Computed values

Compound	Case	Method	Remark	Log10 of an upper bound on the total one-step unimolecular decomposition rate in s⁻¹ (100 °C)	Log10 of an upper bound on the total one-step unimolecular decomposition rate in s⁻¹ (200 °C)	Log10 of an upper bound on the total one-step unimolecular decomposition rate in s⁻¹ (300 °C)	Log10 of an upper bound on the total one-step unimolecular decomposition rate in s⁻¹ (400 °C)	Temperature at which an upper bound on the total one-step unimolecular decomposition rate reaches 0.01 s⁻¹ [°C]
gaseous NbCp(CO)4	10 Pa mixed with 100 Pa of N2	unimolecular rate theory on CCSD(T)//PBE0-D3(BJ)	the same calculation in ωB97M-V missed its lab check on main-group rates; the fastest channel needs a change of spin, so may be far slower; a ground state's spin is unsure	-7.0	-1.4	2.2	4.6	185